When orthorhombic BaO3 in #41 (at p = 2.5 GPa) is calculated with HSE06, the lowest zone-center optical phonon frequency (negative if imaginary) is 46.85 1/cm. We ran r2SCAN on tetragonal Fe8Ga in #139 and found that its unit-cell parameter a is 8.507 Å, its unit cell dimension c is 2.979 Å, its crystallographic density D_x is 7.958 g/cm³ and its mean nearest-neighbour (NN) spacing is 2.476 Å. We ran r2SCAN on monoclinic Nb4Ge3Sn in #6 and found that its formation energy from the elements is 0.03 eV per atom. We ran HSEsol on trigonal CrHfAs2 in #164 (-1% biaxial strain parallel to (0001)) and found that its density of states N(E) averaged over approximately E_F ± 0.4 eV is 0.311 states/eV per atom, its maximum local spin moment is 3.275 μ_B, its energy difference ΔE with respect to the unstrained lattice is 2.120 meV/atom and its mean in-plane stress (negative in compression) is -1.967 GPa.